DFT results

According to PBEsol, Fe3Co2 (space group Fmmm) has a spin polarization near EF of -36.10 % and a maximum site-projected spin moment of 2.395 μB.

According to SCAN, In4B2P3Sb2As (space group Cm) has a density of states within about 0.4 eV of the Fermi energy of 0.274 states/eV per atom.

According to PBE+U, Sr4MnRe2O12 (space group R3m) has a computed lowest unoccupied minus highest occupied band energy on the Brillouin-zone sampling grid (can exceed the band gap, 0 if smaller than 0.1 eV) of 0.77 eV.

At the PBEsol level, Ti2NiAl5 (space group P2) (external pressure of 8 GPa) shows a computed VBM–CBM gap of 0.00 eV.

According to PBEsol, Ti2PtNiSi2 (space group Pmn2_1) (+0.75% biaxial strain parallel to (010)) has a cell parameter a of 3.728 Å, a b-axis length of 6.156 Å, a c lattice constant of 7.228 Å, a ρ_calc of 8.123 g/cm³, an average nearest-neighbor distance of 2.433 Å and a shortest Ni–neighbor distance in the first coordination shell of 2.352 Å.

According to vdW-DF, LaRu3Si2 (space group P6/mmm) has a density of states within about 0.2 eV of the Fermi energy of 0.987 states/eV per atom.

At the PBE+D3(BJ) level, ordered W0.25Mo0.75S0.75Se1.25 (space group P3m1) (under +4.5% shear between [0001] and [1-100]) shows an average nearest-neighbor distance of 2.474 Å, a shortest Mo–neighbor distance in the first coordination shell of 2.407 Å and a maximum distance from Mo to its first-shell neighbors of 2.525 Å.

According to SCAN, γ-CuI (space group F-43m) (external pressure of 4 GPa) has a computed VBM–CBM gap of 1.73 eV. Experimentally, CuI (F-43m) at ambient pressure has a band gap of 3.1 eV (approximate value).

According to vdW-DF-cx, MgLu (space group Pm-3m) (remark: without LO-TO splitting) has a maximum zone-center phonon frequency (no LO-TO splitting) of 230 cm⁻¹.

According to PBE, a 2D sheet of NbTe2 has an average nearest-neighbor distance of 2.814 Å, an out-of-plane distance between the outermost atoms of 3.712 Å, a cell parameter a of 3.663 Å and an average of the 3 shortest interatomic distances from the Te site of 2.814 Å.

According to SevenNet-l3i5 (machine-learned potential), In2CO (space group P-6m2) has an average volume per atom of 15.8 A^3/atom.

At the PBE level, ScVC2 (space group R-3m) (+0.75% biaxial strain in the (0001) plane) shows a cell parameter a of 3.097 Å, a c lattice constant of 15.34 Å, a ρ_calc of 4.688 g/cm³, an average nearest-neighbor distance of 2.161 Å, a shortest V–neighbor distance in the first coordination shell of 2.121 Å and a maximum distance from V to its first-shell neighbors of 2.121 Å.